Compound & Symmetry & Functional & Atomic volume [Å3/atom] \\
\hline
Rb4Ac3ScS8 & R-3m & r2SCAN+rVV10 & 30 \\